First-principles data

We ran DD-r²SCAN on substitutional tungsten on the hafnium site (W(Hf)) in monoclinic HfO2 [P21/c] (most stable geometry for each charge state) (remark: the supercell may bias an open shell's anisotropy; not checked against measurements) and found that its dE_f/dε_∥ ((001) biaxial strain, tension positive, charge state +1, EF = E_VBM) is 119 meV/% and its strain derivative of the defect formation energy under uniaxial tension along [100], charge state +1, Fermi level at the VBM is 70 meV/%.
When Os on Zr's site in monoclinic ZrO2 [P21/c] (in its lowest form at each charge) is calculated with DFT-r2SCAN (remark: the supercell may bias an open shell's anisotropy; not checked against measurements), the dE_f/dε for biaxial strain in the (001) plane, tension positive, q = 0 is 96 meV/% and the strain coefficient of the formation energy for uniaxial stress along [100], tension positive, charge state q = 0 is 3 meV/%.
When substitutional cadmium on the magnesium site (Cd(Mg)) in MgO (most stable geometry for each charge state) is calculated with DD-r²SCAN (remark: the supercell may bias an open shell's anisotropy; not checked against measurements), the biaxial strain coefficient of the defect formation energy ((001) plane, tensile positive), lowest value over all orientations, charge state +1, Fermi energy at the valence-band edge is -153 meV/%, the (dE_f/dε_∥)_max over orientations, (001) biaxial strain, tension positive, q = +1, EF = E_VBM is -77 meV/%, the dE_f/dε for uniaxial stress ∥ [110] (ε > 0 in tension, q = +1, EF = E_VBM, min. over orientations) is -72 meV/% and the maximum strain derivative of the defect formation energy over orientations, uniaxial tension along [110], charge state +1, Fermi level at the VBM is -36 meV/%.
We ran DFT-HSE06 on an oxygen self-interstitial adjacent to an oxygen self-interstitial (O(i)–O(i)) in cubic Y2O3 [Ia-3] (most stable geometry for each charge state) (remark: the supercell may bias an open shell's anisotropy; not checked against measurements) and found that its biaxial strain coefficient of the defect formation energy ((001) plane, tensile positive), lowest value over all orientations, charge state +1, Fermi energy at the valence-band edge is -209 meV/%, its (dE_f/dε_∥)_max over orientations, (001) biaxial strain, tension positive, q = +1, EF = E_VBM is -134 meV/%, its dE_f/dε for uniaxial stress ∥ [110] (ε > 0 in tension, q = +1, EF = E_VBM, min. over orientations) is -147 meV/% and its maximum strain derivative of the defect formation energy over orientations, uniaxial tension along [110], charge state +1, Fermi level at the VBM is -11 meV/%.
When substitutional gold on the aluminum site (Au(Al)) in α-Al2O3 [R-3c] (most stable geometry for each charge state) is calculated with DD-r²SCAN (remark: the supercell may bias an open shell's anisotropy; not checked against measurements), the dE_f/dε for biaxial strain in the (001) plane, tension positive, q = 0 is -307 meV/% and the strain coefficient of the formation energy for uniaxial stress along [100], tension positive, charge state q = 0 is -108 meV/%.
When substitutional tungsten on the hafnium site (W(Hf)) in HfZrO4 [Pc] (atomically ordered alloy, global-minimum geometry for each charge state q) is calculated with DFT-HSE06 (remark: the supercell may bias an open shell's anisotropy; not checked against measurements), the dE_f/dε_∥ ((001) biaxial strain, tension positive, charge state +1, EF = E_VBM) is 82 meV/% and the strain derivative of the defect formation energy under uniaxial tension along [100], charge state +1, Fermi level at the VBM is 2 meV/%.
When substitutional carbon on the nitrogen site adjacent to substitutional boron on the silicon site (C(N)–B(Si)) in beta-Si3N4 [P63/m] (most stable geometry for each charge state) is calculated with DFT-HSE06 (remark: the supercell may bias an open shell's anisotropy; not checked against measurements), the dE_f/dε_∥ ((001) biaxial strain, tension positive, charge state -1, EF = E_VBM) is 15 meV/%, the dE_f/dε for uniaxial stress ∥ [100] (ε > 0 in tension, q = -1, EF = E_VBM, min. over orientations) is -2 meV/% and the maximum strain derivative of the defect formation energy over orientations, uniaxial tension along [100], charge state -1, Fermi level at the VBM is 12 meV/%.
We ran DD-r²SCAN on La on Ca's site in CaF2 [Fm-3m] (in its lowest form at each charge) (remark: the supercell may bias an open shell's anisotropy; not checked against measurements) and found that its min. slope of formation energy vs. (001) biaxial tensile strain across orientational variants of the defect, charge 0 is -149 meV/%, its (dE_f/dε_∥)_max over orientations, (001) biaxial strain, tension positive, q = 0 is -91 meV/%, its strain sensitivity of the defect formation energy under [110] uniaxial tensile stress, signed minimum over orientations (q = 0) is -41 meV/% and its rate of change of the formation energy with uniaxial-stress tensile strain along [110], q = 0, highest value over orientations is -25 meV/%.